We ran CCSD(T)//ωB97X-D3(BJ) on the gas-phase dissociative ionization e⁻ + Te(OH)(OtBu) → Te(OH) + OtBu⁺ (rearranged) + 2 e⁻ (remark: not checked against measurements) and found that its thermochemical threshold E_th(0 K) is 8.49 eV.

When an O atom (neighbours Ga at 1.82 Å (which has 5 O), Zn at 1.94 Å (4 O), In at 2.10 Å (6 O)) in a-InGaZnO (In:Ga:Zn = 5:1:6) (defect-free quenched configuration #6, spectral broadening 1 eV, measured ZnO peak used as the energy calibration standard) is calculated with r2SCAN with a full core hole (remark: such values missed their lab check; a learned potential made the glass), the onset energy of the oxygen K-edge NEXAFS spectrum at the 0.25 Mb level is 532.22 eV, the O K-edge XAS intensity-weighted average energy (IWAE, 528–548 eV) is 538.49 eV, the O K-edge XAS peak position (1st of 2 peaks) is 534.2 eV and the energy position of oxygen K-edge XANES peak 2 of 2 is 539.1 eV.

We ran one-shot HSE06 on r2SCAN+rVV10 orbitals and geometries on a free-standing (011) film of 5 cation layers cut from polar orthorhombic (Pmn21) HfO2 (indexed on a 3.4 × 5.1 × 3.8 Å cell, at -1.5% biaxial strain, bare, faces named by its polarization as cut) (remark: not checked against measurements; the film left that phase as it relaxed, and what it became depends on the search; the k-mesh can miss a band edge) and found that its surface ionization energy at the positive end of the polarization is 7.77 eV, its ionisation energy I of the surface with negative bound charge is 7.77 eV, its EA of the positively polarized surface is 2.08 eV, its electron affinity (negative polarization face) is 2.08 eV and its theoretical bandgap (counting any surface states) is 5.69 eV.

We ran HSE06 hybrid DFT on Ca substituting for Al paired with Zn substituting for Al (Ca(Al)–Zn(Al)) in alpha-Al2O3 in R-3c (ground-state structure at each charge state q) (remark: the pair may not be bound; not checked against measurements) and found that its trace of the relaxation volume tensor for q = -2, E_F at the VBM is 19.9 Å^3, its trace of the relaxation volume tensor for q = -2, E_F at the CBM is 3.5 Å^3, its linear strain dependence of the formation energy under in-plane biaxial tension on (001), defect charge -2, Fermi level pinned at the valence band edge is -717 meV/%, its minimum ∂E_form/∂ε over orientations, uniaxial tension along [100] with lateral relaxation, charge state -2, Fermi level at E_v is -267 meV/% and its max. dE_f/dε over orientations (uniaxial stress ∥ [100], tensile ε > 0, q = -2, E_F = E_VBM) is -233 meV/%.

We ran G0W0@ωB97X-D3(BJ)//ωB97X-D3(BJ) on gaseous Ge(OEt)3 (name: triethoxogermanium) (remark: not checked against measurements) and found that its E_B of occupied level 1 (numbered from the HOMO, degenerate levels grouped) is 8.4 eV, its E_B of occupied level 2 (numbered from the HOMO, degenerate levels grouped) is 10.2 eV, its E_B of occupied level 3 (numbered from the HOMO, degenerate levels grouped) is 10.5 eV, its E_B of occupied level 4 (numbered from the HOMO, degenerate levels grouped) is 11.0 eV, its E_B of occupied level 5 (numbered from the HOMO, degenerate levels grouped) is 11.3 eV and its E_B of occupied level 6 (numbered from the HOMO, degenerate levels grouped) is 11.8 eV.

We ran detailed balance with unit sticking on rev-vdW-DF2 on Al(CH3)3 adsorbed on the Al/Ru termination of RuAl(110) (remark: this method missed its lab check on binding energies) and found that its log10 of the rate constant for desorption in s⁻¹ at 200 °C is -0.7, its log10 of the rate constant for desorption in s⁻¹ at 300 °C is 2.6 and its log10 of the rate constant for desorption in s⁻¹ at 400 °C is 4.9.

When a C atom (bonded to N and 3 C; one of 2 alike) of intact adsorbed SiH2(NHtBu)2 on Ru(0001) surface with a monolayer of hydrogen adsorbed at fcc hollow sites (surface coverage 0.63 nm⁻²) is calculated with RPBE ΔSCF on r2SCAN+rVV10 geometries (remark: its lab check passed, but had no case like this; at best metastable, as a reacted form is lower; a charge-transfer final state, so the main line may lie higher), the C 1s binding energy (referenced to the Fermi level, calibrated to one measured line) is 286.02 eV.

When α-Ga2O3 (R-3c) with F on 4.17% of the O sites (2.6×10²¹ cm⁻³) (periodic array of neutral dopants, at the undoped r2SCAN lattice) is calculated with r2SCAN meta-GGA (remark: the same calculation in HSE06 missed its lab check), the change in the electron optical mass on including SOC (rigid bands of the undoped host filled with as many electrons) is 0.0 %.